First-principles data

a-InGaZnO (In:Ga:Zn = 2:2:1), O atom (bonded to 2 In and 1 Ga; 3.31 Å from the defect) at interstitial H (charge -1; as H on metal; nearest metals Zn at 1.6 Å, In at 2.3 Å, In at 2.6 Å, Ga at 3.4 Å and In at 3.6 Å) by r²SCAN (remark: such values missed their lab check; a learned potential made the glass; usually not the lowest form at this charge) => ¹⁷O quadrupole coupling C_Q (eQV_zz/h) 4.53 MHz, asymmetry ηQ of the quadrupole coupling tensor 0.37
reaction TiCp2* → Ti(Cp)* + (Cp)* on Si-terminated C54-TiSi2(111) by r²SCAN+rVV10//rev-vdW-DF2 (remark: the same calculation in rev-vdW-DF2 missed its lab check; DFT didn't follow the whole path) => activation energy from the adsorbed reactant 1.06 eV